clean Cu(111) surface, reaction CoCp(CO)2 → C7H4CoO2* + H* (by C-H scission; CoCp(CO)2 = dicarbonyl(cyclopentadienyl)cobalt), surface cell area 0.88 nm²; RPBE//r²SCAN+rVV10 (remark: not checked against measurements); reaction energy from the separated reactants to the adsorbed products 1.25 eV
amorphous HfO2 with 6.7 OH/nm², reaction MoCl5 → MoCl4* + Cl* at a full inhibitor layer of trimethoxy(propyl)silane (bound by Si(nPr)(OMe)3 + H* → SiC5H13O2* + CH4O; 2.5 per nm²), surface cell area 1.19 nm²; rev-vdW-DF2//r²SCAN+rVV10 (remark: not checked against measurements; a product has no bond to the surface, and might desorb; a surface atom is drawn up, over an unknown barrier; one patch of a glass that a learned potential made); reaction energy from the separated reactants to the adsorbed products -1.96 eV
α-cristobalite SiO2(101) with 4.9 single silanols per nm², reaction O-H* + Ru(tmm)(CO)3 → O-Ru(CO)3(tmm·H)* (Ru(tmm)(CO)3 = tricarbonyl(trimethylenemethane)ruthenium) at a full inhibitor layer of (dimethylamino)trimethylsilane (bound by SiMe3(NMe2) + H* → SiC3H9* + C2H7N; 2.5 per nm²), 1.63 nm² cell; rev-vdW-DF2//r²SCAN+rVV10 (remark: not checked against measurements); reaction energy from the separated reactants to the adsorbed products 1.20 eV
clean Ru(0001) surface, reaction Ru(EtCp)2 → C14H17Ru* + H* (by C-H scission; Ru(EtCp)2 = bis(ethylcyclopentadienyl)ruthenium) at a full inhibitor layer of phenol (bound by phenol → C6H5O* + ½ H2; 2.5 per nm²), less one molecule per cell,, surface cell area 1.57 nm²; optB88-vdW//r²SCAN+rVV10 (remark: not checked against measurements); reaction energy from the separated reactants to the adsorbed products -1.26 eV
TiN(100) (clean surface), reaction Mo(cht)(CO)3 → C10H7MoO3* + H* (by C-H scission, on the surface's metal atoms; Mo(cht)(CO)3 = tricarbonyl(cycloheptatriene)molybdenum) at a full inhibitor layer of 3-hexyne (bound by hexyne → C6H9* + ½ H2; 2.8 per nm²), surface cell area 1.78 nm²; optB88-vdW//r²SCAN+rVV10 (remark: not checked against measurements; a product has no bond to the surface, and might desorb); reaction energy from the separated reactants to the adsorbed products 0.36 eV
clean W(110) surface, reaction Mo(cht)(CO)3 → Mo(cht)(CO)2* + CO* (Mo(cht)(CO)3 = tricarbonyl(cycloheptatriene)molybdenum) at a full inhibitor layer of ethanol (bound by EtOH → C2H5O* + ½ H2; 6.7 per nm²), less one molecule per cell,, surface cell area 1.48 nm²; r²SCAN+rVV10 (remark: not checked against measurements; the reference layer relaxed to a lower form); reaction energy from the separated reactants to the adsorbed products -0.80 eV
uncovered cubic TaN(100) in a distorted form, reaction Ta(NMe2)5 → Ta(NMe2)4* + NMe2* (Ta(NMe2)5 = pentakis(dimethylamido)tantalum) at a full inhibitor layer of bis(dimethylamino)dimethylsilane (bound by SiMe2(NMe2)2 → SiC4H12N* + C2H6N*; 1.3 per nm²), surface cell area 1.54 nm²; r²SCAN+rVV10 (remark: not checked against measurements; a product has no bond to the surface, and might desorb; its electronic state is in doubt; the ideal slab's distortion is peculiar to this cell); reaction energy from the separated reactants to the adsorbed products -0.42 eV
Si(100)-(2×1), with one NH2 and one H on each dimer, and every NH2 on the same side of the row, reaction N-H* + MoO2Cl2 → N-MoO2Cl* + HCl, 1.18 nm² cell; r²SCAN+rVV10 (remark: not checked against measurements); overall reaction energy, separated reactants to separated products -0.01 eV
disordered RuO2 layer on Ru(0001), with 3.8 OH per nm² (a model of ruthenium's native oxide), carrying the product of MoCl5 → MoCl4* + Cl*, reaction MoCl4* + H2 → MoHCl3* + HCl, surface cell area 1.57 nm²; rev-vdW-DF2//r²SCAN+rVV10 (remark: not checked against measurements; its electronic state is in doubt; one patch of a glass that a learned potential made; the precursor's own reaction is doubtful); reaction energy from the separated reactants to the adsorbed products 0.75 eV; overall reaction energy, separated reactants to separated products 1.52 eV; reaction energy for desorption of the gaseous product 0.77 eV
amorphous Si3N4 with 4.3 NH2 and 4.3 NH per nm², carrying the product of N-H* + Ru(dmpd)2 → N-Ru(dmpd)* + Hdmpd, reaction Ru(dmpd)* + H2 → RuH* + Hdmpd, surface cell area 1.16 nm²; ωB97M-V//r²SCAN+rVV10 (remark: not checked against measurements; its edge-sharing tetrahedra may be unusually reactive; one patch of a glass that a learned potential made; the precursor's own reaction is doubtful; the slab has a lower form); reaction energy from the separated reactants to the adsorbed products 0.42 eV; overall reaction energy, separated reactants to separated products 2.35 eV; reaction energy for desorption of the gaseous product 1.93 eV
a-MoO3 with 4.1 OH/nm² (Mo native oxide model), reaction O-H* + HfCl4 → O-HfCl3* + HCl at a full inhibitor layer of pyridine (bound by pyridine → C5H4N* + H*; 2.0 per nm²), surface cell area 1.46 nm²; HSE06-D3(BJ)//r²SCAN+rVV10 (remark: not checked against measurements; one patch of a glass that a learned potential made); overall reaction energy, separated reactants to separated products -0.89 eV